Calculated properties

With rev-vdW-DF2, we obtain for an ordered monolayer of the carboxylic acid C12H24O3 (R-COOH → RCOO* + ½ H2, R = 11-hydroxyundecyl) on clean Al(111) single-crystal surface (4.15 molecules per nm², 2 per cell) (remark: this kind of calculation missed its lab check) a monolayer height, measured from the uncoated surface's highest atom to the molecules' highest atom with H omitted of 13.7 Å.
Calculations on an ordered monolayer of the sulfonic acid C12H26O3S (R-SO3H → RSO3* + H*, R = dodecyl, H* on a surface anion) on bare rutile SnO2(110) (2.33 molecules per nm², 1 per cell) with rev-vdW-DF2 (remark: this kind of calculation missed its lab check; sensitive to the slab's thickness) yield a monolayer height, measured from the uncoated surface's highest atom to the molecules' highest atom with H omitted of 8.4 Å.
Calculations on an ordered monolayer of the alcohol C4H10O (R-OH → RO* + H*, R = butyl, H* on a surface anion) on unpassivated (110) face of rutile-structured TiO$_2$ (3.49 molecules per nm², 2 per cell) with rev-vdW-DF2 (remark: this kind of calculation missed its lab check; sensitive to the slab's thickness; protons moved, so the layer isn't quite the equation's product) yield a monolayer height, measured from the uncoated surface's highest atom to the molecules' highest atom with H omitted of 3.5 Å.
With rev-vdW-DF2, we obtain for an ordered monolayer of the carboxylic acid C19H38O2 (R-COOH → RCOO* + ½ H2, R = octadecyl) on clean Re(0001) single-crystal surface (5.08 molecules per nm², 1 per cell) (remark: this kind of calculation missed its lab check) a monolayer height, measured from the uncoated surface's highest atom to the molecules' highest atom with H omitted of 22.5 Å.